DFT results

Within hybrid DFT (HSE06), the CsGaHg$_{2}$Te$_{4}$ (001) surface (space group I222) (film 9.4 angstroms in thickness) is found to have a specific surface energy of 0.08 J/m^2.

Within GAM, the Ba$_{5}$SSe$_{4}$ (100) surface (space group Immm) (film 4.6 angstroms in thickness) (remark: doubtful: it includes the strain energy of another functional's geometry) is found to have a specific surface energy of 0.43 J/m^2.

Within DFT (r2SCAN), the OV (11$\bar{2}$0) surface (space group R$\bar{3}$m) (film 6.6 angstroms in thickness) is found to have a specific surface energy of 1.33 J/m^2.

the Cl$_{4}$Cs$_{2}$F$_{2}$Mn (100) surface (space group I4/mmm) (film 13.8 angstroms in thickness) was studied in DFT-PBEsol, where its specific surface energy equals 0.10 J/m^2.